* CuNiGe2O6 (space group P-1, #2): r2SCAN crystal density 5.58 g/cm^3, formation energy with respect to competing phases 97 meV per atom, cohesive energy Ec 4.74 eV per atom
* SrYIn (space group Pnma, #62): r2SCAN crystal density 4.69 g/cm^3, formation energy with respect to competing phases 27 meV per atom, cohesive energy Ec 3.23 eV per atom
* ordered ZnSe0.25S0.75 (space group I-42m, #121): r2SCAN crystal density 4.46 g/cm^3, formation energy with respect to competing phases 6 meV per atom, cohesive energy Ec 3.10 eV per atom
* δ-AuSn (space group P6_3/mmc, #194): r2SCAN crystal density 11.39 g/cm^3, formation energy with respect to competing phases -33 meV per atom, cohesive energy Ec 3.47 eV per atom, DOS at the Fermi level 0.32 per eV per atom; vs observed: density 11.6 g/cm³ (NiAs type)
* ZrNiGa (space group P-62c, #190): r2SCAN crystal density 7.82 g/cm^3, formation energy with respect to competing phases -45 meV per atom, cohesive energy Ec 5.09 eV per atom, DOS at the Fermi level 0.35 per eV per atom
* Co3In2Sn2 (space group Immm, #71): r2SCAN crystal density 9.07 g/cm^3, formation energy with respect to competing phases 125 meV per atom, cohesive energy Ec 3.52 eV per atom, DOS at the Fermi level 0.39 per eV per atom
* O3-NaScO2: r2SCAN crystal density 3.56 g/cm^3, formation energy with respect to competing phases -195 meV per atom, cohesive energy Ec 5.81 eV per atom
* half-Heusler LiMgAs: r2SCAN crystal density 3.01 g/cm^3, formation energy with respect to competing phases -88 meV per atom, cohesive energy Ec 2.95 eV per atom